First-principles data

formula & system & functional & remark & result & experiment \\
\hline
RuO2 on GaAs(001) & - & r2SCAN with HSE06 band edges & this method failed a lab check: a barrier's change between two contacts on one III–V crystal; this method failed a lab check: a barrier's change between two nitrides or other such compounds on Si or Ge & electron Schottky barrier 1.29 eV; hole Schottky barrier -0.06 eV & RuO2 on GaAs: Schottky barrier for electrons 0.7 eV (n-type) \\
KGa3(110) on a MgB4(100) substrate & - & r2SCAN+rVV10 with HSE06 band edges & - & ΔEv (KGa3 relative to MgB4) -0.71 eV; ΔEc (KGa3 relative to MgB4) -0.86 eV & - \\
Cu(001)/CoO-terminated delafossite-type PtCoO2(01−11) stack & - & r2SCAN+rVV10 & this method failed its lab check & interface separation energy 2.39 J m⁻²; interfacial work of adhesion (bounded above by 2γ of the metal) 2.39 J m⁻²; wetting angle 80 ° & - \\
Mo2C on Ga2AsSb(001) & - & DFT-r2SCAN & - & specific interfacial energy 1.55 J m⁻² & - \\
YPt2(100) on Pd4S(100) & - & r2SCAN+rVV10 & - & work of separation per unit area 3.53 J m⁻²; shortest distance across the interface 2.66 angstrom; contact potential difference -0.41 eV & - \\
Ti3Pd–ZrO2 interface & - & r2SCAN with HSE06 band edges & a learned potential made the glass; doubtful & hole Schottky barrier 4.127 eV & - \\
OsB2 on GaAs(110) & - & r2SCAN with HSE06 band edges & this method failed its lab check & electron Schottky barrier 0.48 eV; hole Schottky barrier 0.75 eV & - \\
K2S3(010) on 4H SiC(11-20) & - & r2SCAN+rVV10 & - & work of separation per unit area 1.30 J m⁻²; shortest distance across the interface 1.80 angstrom; interfacial dipole energy -0.96 eV & - \\
PrYO3 deposited on 4H-SiC & - & r2SCAN with hybrid band edges & a learned potential made the glass; 4f levels left out & ΔEv (4H-SiC relative to PrYO3) 2.163 eV & - \\
As in place of Si at the interface of C49-TiSi2(010) on Si(001) & 0.84×10¹⁴ per cm² & DFT-r2SCAN & an idealized interface; this method failed its lab check & n-SBH shift relative to the undoped interface 0.05 eV & - \\
P-4m2 Ga2AsP(100) [zincblende (110)] on F-43m AlP(110) & - & r2SCAN+rVV10 with HSE06 band edges & not checked against measurements & ΔEv (Ga2AsP relative to AlP) 1.05 eV; ΔEc (Ga2AsP relative to AlP) 0.55 eV & - \\
cubic LaAlO3(110) on Si3Ge(112) [diamond structure (110)] & - & r2SCAN+rVV10 & - & work of separation per unit area 2.08 J m⁻²; shortest distance across the interface 1.75 angstrom; interfacial dipole energy -2.57 eV & - \\
Sn(110) on B4C(010) & - & r2SCAN+rVV10 & this method failed a lab check: work of separation & work of separation per unit area 3.00 J m⁻² & - \\
Pd(001)/calcite-type MgCO3(10−14) stack & - & r2SCAN+rVV10 & this method failed a lab check: a work of adhesion's change between two substrates & interface separation energy 0.69 J m⁻²; interfacial work of adhesion (bounded above by 2γ of the metal) 0.69 J m⁻²; wetting angle 132 ° & - \\
SrRuO3(010)/InGa3N4(010) [wurtzite (11-20)] interface & - & r2SCAN+rVV10 with HSE06 band edges & this method failed a lab check: a barrier's change between two metals on one substrate & electron Schottky barrier 0.82 eV; hole Schottky barrier 1.37 eV & - \\
AgMg(110)/wurtzite-type AlN(10−10) stack & - & r2SCAN+rVV10 & this method failed its lab check & interface separation energy 1.77 J m⁻²; interfacial work of adhesion (bounded above by 2γ of the metal) 1.77 J m⁻²; wetting angle 51 ° & - \\
Rh(001)/ZrO2(110) (polar orthorhombic hafnia type) stack & - & r2SCAN+rVV10 with HSE06 band edges & - & electron Schottky barrier 2.51 eV & - \\
F_i at the Al0.25Ga0.75N/GaN(0001) heterointerface & areal density 2.85 × 10¹⁴ cm⁻² & DFT-HSE06 & - & segregation energy E_seg from the GaN interior -0.16 eV; segregation energy E_seg from the Al0.25Ga0.75N interior -0.06 eV; solute energy within Al0.25Ga0.75N referenced to that within GaN -0.10 eV & - \\
Co segregated on the Ti site at the C49-TiSi2(010)/Si(001) contact interface & areal density 0.84 × 10¹⁴ cm⁻² & DFT-r2SCAN & another sort of site lies lower; an idealized interface; this method failed its lab check & n-SBH shift relative to the undoped interface 0.04 eV & - \\
Ti3Rh5 on CdTe(110) & - & DFT-r2SCAN & - & specific interfacial energy 1.12 J m⁻² & - \\
Si(110)–LaSi interface, with N segregated at the interface & - & DFT-r2SCAN & - & specific interfacial energy -0.15 J m⁻² & - \\
WSi2(110) on SnSe2(0001) & - & r2SCAN+rVV10 & this method failed a lab check: work of separation & work of separation per unit area 1.23 J m⁻² & - \\
HfH2(101) on LaInO3(110) & - & r2SCAN+rVV10 & this method failed a lab check: work of separation & work of separation per unit area 2.12 J m⁻² & - \\
Si(110)–C49-TiSi2 interface, with Se segregated at the interface & - & DFT-r2SCAN & - & specific interfacial energy 1.18 J m⁻² & - \\
Gd2Sn2O7(110) on MgTe2(110) & - & r2SCAN+rVV10 & - & work of separation per unit area 0.76 J m⁻²; shortest distance across the interface 1.95 angstrom; interfacial dipole energy -0.28 eV & - \\
InGaZnO4(11-20) on rhombohedral Al2O3(01-12) & - & r2SCAN+rVV10 & - & work of separation per unit area 1.52 J m⁻²; shortest distance across the interface 1.79 angstrom; interfacial dipole energy -0.30 eV & - \\
ML α-In2Se3 (tetrahedral In down) contacted by PdTe2 & - & r2SCAN+rVV10 & - & ideal work of separation (unrelaxed) 0.292 J m⁻²; vertical separation dz at the interface 3.102 angstrom; contact work function 4.783 eV; E_vac(with sheet) − E_vac(without sheet) 1.219 eV & - \\
Bi2S3(100) on CeO2(110) & - & r2SCAN+rVV10 & - & work of separation per unit area 0.52 J m⁻²; shortest distance across the interface 2.43 angstrom; interfacial dipole energy 1.28 eV & - \\
Cmcm SnSe(010) on Pnnm RuSb2(101) & - & r2SCAN+rVV10 with HSE06 band edges & - & ΔEv (SnSe relative to RuSb2) -0.30 eV; ΔEc (SnSe relative to RuSb2) -0.33 eV & - \\
AlN(10-10)–V3Sb interface & - & r2SCAN with HSE06 band edges & this method failed its lab check & electron Schottky barrier 1.99 eV; hole Schottky barrier 3.62 eV & - \\
Sn(100) on ZnO(0001)A & - & r2SCAN+rVV10 & - & shortest distance across the interface 2.17 angstrom; interfacial dipole energy 0.53 eV & - \\
Ho0.8Zr0.2O1.37N0.15 deposited on GaN & - & DFT-r2SCAN & a learned potential made the glass & mass density of the insulator 7.896 g cm⁻³; ion-clamped dielectric constant of the insulator 4.147 & - \\